{"compound": "tetragonal MnNb2O6", "space_group": "P42/mnm, No. 136", "system": "uniaxially strained by -1.6% along [110]", "method": "DFT-PBEsol", "mean transverse strain [%]": 0.251}
{"compound": "CsRbSnF6", "space_group": "P3m1", "method": "SevenNet-l3i5 (machine-learned potential)", "volume [Å³ per atom]": 19}
{"compound": "rhombohedral ordered Ge0.25Si0.75C", "space_group": "R3m, No. 160", "system": "external pressure of 15 GPa", "method": "DFT-PBE", "volume [Å³ per atom]": 10}
{"compound": "monoclinic In3Ga2AlP6", "space_group": "C2, No. 5", "method": "AM05", "computed band gap [eV]": 1.3}
{"compound": "orthorhombic BeGeCTe", "space_group": "I212121, No. 24", "system": "+1.5% equibiaxial strain in (010)", "method": "DFT-PBEsol", "longest distance from Te to its first shell of neighbours [Å]": 2.617, "strain normal to the (010) plane [%]": -1.774}
{"compound": "CdZnTe2", "space_group": "R3m", "system": "-2% biaxial strain in the (0001) plane", "method": "HSE06@PBE", "computed band gap [eV]": 1.3}
{"compound": "tetragonal KSrCl3", "space_group": "P4/mbm, No. 127", "method": "PET-OMAD-S (machine-learned potential)", "bulk modulus [GPa]": 23}
{"compound": "NaNiO2", "space_group": "P-1", "system": "on the lattice of NaMnO2", "method": "DFT-PBEsol", "net magnetic moment [μB per atom]": 0.0}
{"compound": "tetragonal LaVO4", "space_group": "I41/amd", "system": "+3% biaxial strain in the (100) plane", "method": "DFT-PBEsol", "mean electron effective mass [electron masses]": 1.22}
{"compound": "tetragonal ordered Hf0.5Zr0.5O2", "space_group": "P-4m2, No. 115", "method": "DFT-PBE", "remark": "without LO-TO splitting", "highest zone-center phonon frequency [cm⁻¹]": 642}
{"compound": "orthorhombic Ba2Hf2O5S", "space_group": "Pmmm, No. 47", "system": "external pressure of 6 GPa", "method": "DFT-PBE", "computed smallest direct gap [eV]": 2.303}
{"compound": "AuScO2", "space_group": "P63/mmc", "system": "+3% biaxial strain in the (0001) plane", "method": "PET-OMat-S (machine-learned potential)", "volume [Å³ per atom]": 15}
{"compound": "B3N2P", "space_group": "Imm2", "system": "+1.6% uniaxial strain along [100]", "method": "GFN1-xTB (tight binding)", "mean electron effective mass [electron masses]": 0.65}
{"compound": "orthorhombic ordered W0.75Mo0.25Se2", "space_group": "Pmm2, No. 25", "method": "GFN1-xTB (tight binding)", "mean electron effective mass [electron masses]": 0.68}
{"compound": "Mg2SnGeO6", "space_group": "R3", "method": "SevenNet-l3i5 (machine-learned potential)", "lowest optical phonon at the zone centre (negative if imaginary) [cm⁻¹]": 161.0}
{"compound": "tetragonal SrCaHf2O6", "space_group": "P4/mmm, No. 123", "system": "external pressure of 12 GPa", "method": "DFT-PBE", "computed smallest direct gap [eV]": 3.899}